{"compound": "C4H17N8O4PS2", "space_group": "P-1, triclinic", "method": "HSE06", "theoretical least direct gap [eV]": 4.24, "theoretical band gap with spin-orbit coupling [eV]": 4.18}
{"compound": "CrTiTaO6", "space_group": "P-31c, trigonal", "method": "HSE06", "theoretical least direct gap [eV]": 3.53, "theoretical band gap with spin-orbit coupling [eV]": 3.46}
{"compound": "LiTl2ScCl6", "space_group": "Fm-3m, cubic", "method": "HSE06", "theoretical least direct gap [eV]": 5.27, "theoretical band gap with spin-orbit coupling [eV]": 4.97, "theoretical least direct gap with spin-orbit coupling [eV]": 5.01}
{"compound": "RbKRhCl6", "space_group": "P312", "method": "HSE06", "theoretical least direct gap [eV]": 1.50}